Q: What does DFT-r2SCAN give for Cs₂NaSbCl₆ double perovskite (Fm-3m)?
A: The electron effective mass is 0.60 m_0.

Task: estimate the GFN1-xTB (tight binding) result for trigonal PbSi₅C₆ (P3m1).
Answer: electron effective mass 0.71 m_0

Q: What does DFT-r2SCAN give for orthorhombic KYSn₂O₆ (Amm2)?
A: The electron effective mass is 0.25 m_0.

Q: What does DFT-PBEsol give for orthorhombic Sn₃GeO₈ (Cmmm) ([010] axis strained uniaxially by +1%)?
A: The electron effective mass is 0.18 m_0.

Task: estimate the DFT-PBE result for orthorhombic Ba₃ZrTi₂O₉ (Pmm2) (applied [100]–[010] shear of +1.12%).
Answer: electron effective mass 0.77 m_0

Q: What does DFT-PBE give for orthorhombic Sr₂BiNbO₆ (Pmm2) (under 8 GPa pressure)?
A: The electron effective mass is 1.39 m_0.

Task: estimate the WC result for monoclinic Ge₆SeTe₅ (Cm).
Answer: electron effective mass 0.25 m_0

Task: estimate the DFT-PBEsol result for trigonal CaZn₅O₆ (P3m1).
Answer: electron effective mass 0.20 m_0

Q: What does rev-vdW-DF2 give for GaB2N3 (C2/m)?
A: The electron effective mass is 0.60 m_0.

Task: estimate the optB88-vdW result for Ruddlesden–Popper Ba₃Zr₂O₇ (applied [110]–[001] shear of +4.5%).
Answer: electron effective mass 0.53 m_0

Q: What does DFT-r2SCAN give for tetragonal NaLaHfSnO₆ (I-4) ([110] axis strained uniaxially by -0.8%) (remark: doubtful)?
A: The electron effective mass is 1.11 m_0.

Q: What does DFT (LDA) give for a two-dimensional (2D) nanosheet of titanium dibromide?
A: The electron effective mass is 0.84 m_0.